DFT results

Formula	Symmetry	System	Method	Remark	Substitution energy [eV]
molybdenum mononitride	#156	Re_Mo defect, 1 of 18 replaced	rVV10	doubtful: it includes the strain energy of another functional's geometry	1.96
SnHgAg2Se2Te2	#5	Cd_Ag defect, 1 of 8 replaced	BEEF-vdW	doubtful: it includes the strain energy of another functional's geometry	-0.56
WZ indium(III) phosphide	-	Li_In defect, 1 of 18 replaced	PET-OMat-S (machine-learned potential)	-	1.06
Sc3MnS6	R3	Hf substituting for Sc (site 1 of 3), 1 in 9	MACE-MPA-0 (machine-learned potential)	-	0.03
LaRhAgGa2	Cmme	Cu substituting for Ag, 1 in 6	SevenNet-l3i5 (machine-learned potential)	-	-0.26
MoTa3As4P4	#8	W_Ta defect (next to 5 As, 3 P and 3 Ta), 1 of 9 replaced	GGA-PBEsol	-	1.07
SrCuGe	P213	Pd substituting for Cu, 1 in 8	PET-MAD-S 1.6 (machine-learned potential)	-	-0.98
Bi5SbTe9	#156	Sn_Bi defect (site 4 of 5), 1 of 15 replaced	HSE06+D3(BJ)	doubtful: it includes the strain energy of another functional's geometry	0.28